Simulation summary

r²SCAN+rVV10 gives zinc manganese sulfide (Zn3MnS4) (I-42m) a net moment of 0.00 μB per atom.
r²SCAN+rVV10 gives TlAsO4 (I41/a) a volume of 11.6 Å³ per atom.
DFT-HSE06 gives calcium gallium phosphide (CaGa2P2) (P63/mmc) a computed band gap of 0.73 eV.
DFT-r2SCAN gives manganese cobalt germanide (MnCo3Ge2) (Pmma) a volume of 12.0 Å³ per atom.
HSE06, on the structure from r²SCANh predicts that CdAlSbTe (Pca21) has an electronic permittivity in HSE06 of 8.36.
DFT-r2SCAN predicts that sodium platinum germanide (NaPt4Ge2) (P42/mnm) has a net moment of 0.00 μB per atom.
Experiment gives YFeAl (MgZn2 type, P63/mmc) a saturation moment per atom of 0.033 μB. DFT-r2SCAN gives intermetallic YFeAl (P-62m) a largest atomic moment of 2.57 μB, a magnetisation of 0.06 T, a size of the spin polarisation at Fermi level of 12 % and a lead of parallel spins over the best other order of -114 meV per magnetic atom.
As measured, ZnGeP2 (I-42d) has a size of the birefringence of 0.0397 (single crystal, long-infrared value) and a refractive index of 3.1 (chalcopyrite, mid-infrared). HSEsol, of the electrons alone, at long wavelengths predicts that chalcopyrite-type ZGP has a birefringence of 0.030 and a refractive index of 3.123.